Simulation summary

Within RPBE, the Ru monomer on Co(0001) with a quarter of the first-layer atoms replaced by Sn (remark: not checked against measurements; the added element's arrangement is assumed) is found to have a hopping diffusion barrier in the easiest direction of 0.686 eV and a barrier for exchange with a surface atom of 1.280 eV.
Within PBEsol, one adsorbed Ir atom on an Ta(110) substrate (remark: the same calculation in r2SCAN+rVV10 missed its lab check on barriers) is found to have a hopping diffusion barrier in the easiest direction of 0.785 eV.
Within PBEsol, a single Mo adatom on Mo(110) with 25% of the surface-layer atoms replaced by Ga (remark: not checked against measurements; the added element's arrangement is assumed) is found to have a hopping diffusion barrier in the easiest direction of 1.298 eV and a barrier for exchange with a surface atom of 1.036 eV.
a single Ru atom adsorbed on the Cu(100) surface at 1/4 ML S coverage was studied in RPBE (remark: not checked against measurements; functionals disagree on its spin; the added element's arrangement is assumed), where its hopping diffusion barrier in the easiest direction equals 1.287 eV.
one adsorbed N atom on an Al(111) substrate was studied in r²SCAN+rVV10 (remark: this method missed its lab check on barriers), where its hopping diffusion barrier in the easiest direction equals 0.816 eV.
Within RPBE, a single Co adatom on one layer of pseudomorphic Rh on Ru(0001) (remark: not checked against measurements; the added element's arrangement is assumed) is found to have a hopping diffusion barrier in the easiest direction of 0.166 eV.
a single Cu adatom on the W_0.75Zn_0.25 top layer of W(110) was studied in r²SCAN+rVV10 (remark: not checked against measurements; the added element's arrangement is assumed), where its hopping diffusion barrier in the easiest direction equals 0.462 eV and its barrier for exchange with a surface atom equals 0.683 eV.
Within rev-vdW-DF2, a lone silver adatom on monolayer WSe2 (remark: the same calculation in r2SCAN+rVV10 missed its lab check on barriers) is found to have a hopping diffusion barrier in the easiest direction of 0.058 eV.